## CrFe2AlB4 [Pmmm], Zn substituting for Al, 1 in 4
HSE06 results
density of states within about 0.4 eV of the Fermi energy: 0.160 states/eV per atom
spin polarization near E_F: 17.44 %
total magnetization of the cell: 16.21 Bohr magnetons
maximum atom-resolved spin moment: 2.012 Bohr magnetons

## Ca5Ir3O12 [P-62m], P substituting for O (5-fold site), 1 in 24
PBEsol results
remark: doubtful: the average over energy may be far from the value at the Fermi level itself, and can even change the other way
density of states within about 0.4 eV of the Fermi energy: 0.529 states/eV per atom

## orthorhombic Sc2ZnAl3 [Pmm2], neutral zinc vacancy defect, supercell size: 36 atoms
HSE06 results
density of states within about 0.4 eV of the Fermi energy: 0.420 states/eV per atom

## trigonal HfZrC2 [P-3m1], neutral carbon vacancy defect (next to 6 Zr), supercell size: 36 atoms
r2SCAN results
density of states within about 0.4 eV of the Fermi energy: 0.142 states/eV per atom

## tetragonal Ti5InGa2 [I4/mcm], neutral gallium vacancy defect, supercell size: 32 atoms
PBEsol results
density of states within about 0.4 eV of the Fermi energy: 1.181 states/eV per atom

## triclinic Mg5HfAu6 [P-1], neutral magnesium vacancy defect (site 3 of 3), supercell size: 24 atoms
PBEsol results
density of states within about 0.4 eV of the Fermi energy: 0.387 states/eV per atom

## trigonal Zr6CuGa2 [P31m], germanium-for-gallium substitution, 1/12 substitution
HSE06 results
remark: doubtful: the cells may differ in a second way, such as a distortion that only some of them made, so their differences needn't come from the stated change
density of states within about 0.4 eV of the Fermi energy: 0.758 states/eV per atom

## rhombohedral Pb2ZrNbO6 [R3m], gold-for-lead substitution (site 1 of 2), 1/8 substitution
PBEsol results
density of states within about 0.4 eV of the Fermi energy: 0.258 states/eV per atom